DFT (PBE) run on Ge2 Hf1 O10 Zr2 in R-3m, No. 166 finished: formation energy per atom = -2.40 eV atom⁻¹
HSE06@PBE run on Hf1 O2 in Pca2₁, No. 29, under biaxial strain of +3% in the (001) plane, other dimensions fixed finished: calculated bandgap energy = 6.30 eV [expt.: unstrained Hf1 O2 (phase not stated): band gap = 5.5 eV (approximate)]
DFT (PBEsol) run on Bi1 In1 in P4/mmm, No. 123 finished: ρ = 9.392 g/cm^3, mean NN distance = 3.400 Å, unit cell dimension a = 3.400 Å, cell parameter along the c axis = 4.954 Å, average of the 12 shortest interatomic distances from the Bi site = 3.434 Å
hybrid DFT (HSE06) run on In2GaP3 in P3m1 finished: calculated bandgap energy = 1.25 eV
GLLB-SC run on antiperovskite Ca₃SbN, uniaxial [110] strain of -2% finished: calculated bandgap energy = 1.48 eV
DFT (PBEsol) run on N1 Na2 O6 Ta1 in R32, No. 155, with the lattice vectors of Na₂VNO₆ finished: mean NN distance = 1.674 Å, average of the 3 shortest interatomic distances from the Ta site = 1.803 Å
DFT-LDA run on MoP in P63/mmc finished: electronic density of states near the Fermi level (within about 0.2 eV) = 0.445 states/eV per atom, average vF = 5.819 10⁵ m/s
vdW-DF-cx run on orthorhombic perovskite BaTiO₃, under biaxial strain of +3.6% in the (001) plane, other dimensions fixed finished: calculated minimum direct band gap = 2.578 eV [expt.: unstrained BaTiO3 (tetragonal, P4mm): smallest direct gap = 3.05 eV (single crystal, 298 K, from k^2 extrapolation, optical absorption edge)]
PW91 run on Br2 Li4 Se2 Sr1 in P4/mmm, No. 123 finished: calculated bandgap energy = 2.73 eV
PET-OMat-S (machine-learned potential) run on Au3Cd in Pm-3m (remark: without LO-TO splitting) finished: highest Γ-point phonon frequency = 133 1/cm
DFT (PBEsol) run on ordered Si₀.₅Ge₀.₅O₂ in P1, No. 1, pressurized to 2 GPa finished: calculated bandgap energy = 4.07 eV
DFT (PBE) run on SnSiGe2 in I-42d, +1% uniaxial strain along [001] finished: E(ε) − E(0) = 0.580 meV per atom, uniaxial normal stress (compression negative) = 0.777 GPa